First-principles data

compound & system & theory & remark & segregation energy relative to a substitutional site in bulk Ir (negative = favorable segregation) [eV] \\
\hline
W-doped Σ3 (111)[1-10] symmetric tilt grain boundary of fcc Ir & substituting for Ir 2.2 Å from the boundary plane, one solute atom per 0.77 nm² & r²SCAN & this method missed its lab check & -0.08 \\